DFT results

Task: estimate the HSE06 hybrid DFT result for NaCmTe2 (R-3m).
Answer: calculated band gap 1.9 eV

Q: What does GW (G0W0@r²SCAN) give for cubic Sr6ZrO8 (Fm-3m)?
A: The calculated band gap is 5.9 eV.

Q: What does HSE06 hybrid DFT give for monoclinic TlAgCrCl6 (C2)?
A: The calculated band gap is 1.0 eV.

Q: What does HSE06 hybrid DFT give for monoclinic Cs3InV2Cl9 (C2/m)?
A: The calculated band gap is 0.9 eV.

Task: estimate the r2SCAN meta-GGA result for AuBe5-type ZrCu5.
Answer: calculated band gap 0.0 eV

Task: estimate the HSE06 hybrid DFT result for orthorhombic CoSbS3 (Pnma).
Answer: calculated band gap 1.1 eV

Task: estimate the HSE06 hybrid DFT result for trigonal BaUNi2As2 (P-3m1).
Answer: calculated band gap 0.0 eV

Q: What does r2SCAN meta-GGA give for Sm3Re2O9 (P-1) (remark: 4f levels left out)?
A: The calculated band gap is 0.3 eV.